- wurtzite GaN containing 8.33 at.% gadolinium relative to total cations, (0001) film at +2% biaxial strain, one quasi-random Ga44Gd4N48 cell, uniform polarization reversal through the layered hexagonal structure: HSE06 on r2SCAN+rVV10 geometries (remark: not checked against measurements) switching barrier 429.4 meV per formula unit
- bixbyite In2O3 (Ia-3), Ge on In's site next to N on O's site, charge +1, spin 1/2, on the In site with 6 O at a mean 2.18 Å, about C1 symmetry, nucleus: In with 6 O at 2.12 to 2.29 Å, 4.06 Å from the atom with the most spin: PBEsol on HSE06 geometries (remark: this charge is never the stable one; the isotropic part lacks core polarization) isotropic ¹¹⁵In hyperfine coupling a -12.9 MHz, axial ¹¹⁵In hyperfine coupling b (A∥ = a + 2b) 0.16 MHz